Formula, Space group, Functional, Result
AgSbS2, Pnma, r2SCAN+rVV10, "average phonon frequency ⟨ω⟩ 157 cm⁻¹; Debye temperature θD from the average phonon frequency 301 K; maximum phonon gap 0 cm⁻¹; ZPVE 29.1 meV/atom; constant-volume specific heat (Cv, 298 K) 0.319 J/g·K"
Ti2La2O5Se2, C2/m, DFT-r2SCAN, La-projected ⟨ωph⟩ 135 cm⁻¹; Ti-projected ⟨ωph⟩ 294 cm⁻¹; O-projected ⟨ωph⟩ 378 cm⁻¹; Se-projected ⟨ωph⟩ 147 cm⁻¹
In2AgPSe2, I-4m2, r2SCAN+rVV10, "average phonon frequency ⟨ω⟩ 150 cm⁻¹; Debye temperature θD from the average phonon frequency 288 K; maximum phonon gap 90 cm⁻¹; ZPVE 28.0 meV/atom; constant-volume specific heat (Cv, 298 K) 0.268 J/g·K"
Co3InN, Pm-3m, DFT-r2SCAN, Co-projected ⟨ωph⟩ 203 cm⁻¹; In-projected ⟨ωph⟩ 146 cm⁻¹; N-projected ⟨ωph⟩ 534 cm⁻¹